First-principles data

When Ti2NbAl5 [P4/mbm] (double counting: fixed, bands: r2scan, kelvin: 600) is calculated with r²SCAN+DMFT at 600 K with a fixed double counting, the magnetic-ion character at the poorer band edge in DMFT, set to 0 if gapless or if a wide band determines the gap is 0.00 %. When PtBe4Al [F-43m] is calculated with DFT (r2SCAN), the volume is 9.9 Å3/atom. When TiV2O4 [Fd-3m] is calculated with r²SCAN+U, the D_calc is 4.59 g/cm3 and the formation energy with respect to competing phases is -3 meV per atom. We ran DFT (r2SCAN) on the (0001) surface of Gd3InO6 [R-3] (remark: may be polar) and found that its surface energy is 1.36 J m-2.